Calculated properties

compound, case, theory, remark, isotropic ²⁹Si hyperfine coupling a [MHz], axial ²⁹Si hyperfine coupling b (A∥ = a + 2b) [MHz]
diamond cubic Si, "Cd_Si defect, charge 0, spin 1, about C3v symmetry, nucleus: Si with 3 Si at 2.33 Å and 1 Cd at 2.47 Å, 4.18 Å from the atom with the most spin", HSE06, "the ground state is unsure; rough, as it's sensitive to the k-mesh; the isotropic part lacks core polarization", 11.1, 0.83
4H-SiC, "Al_Si defect, 4H polytype, charge 0, spin 1/2, on the hexagonal site of Si, about C1 symmetry, nucleus: Si with 4 C at 1.86 to 1.90 Å, 4.83 Å from the atom with the most spin", r2SCAN on HSE06 geometries, the cell is far too small for this state; sensitive to the k-mesh; the isotropic part lacks core polarization, 8.11, -1.29